First-principles data

PBEsol run on Cu2ZnCl4 [I-42m] finished: self-trapping energy of the electron polaron obtained by solving the polaron equations = 0.00 eV, depth of the electron polaron eigenvalue below the CBM from the polaron equations = 0.00 eV, maximum atomic displacement around the self-trapped electron = 0.000 Å